First-principles data

Within r2SCAN+rVV10, tetragonal lanthanum oxide chloride is found to have a ΔHf of -3.58 eV/atom. Experimentally, it has a formation enthalpy of -243.9 kcal/mol (298 K).
Within r2SCAN+rVV10, HgOsSrH6 [F-43m, #216] is found to have a ΔHf of -0.21 eV/atom.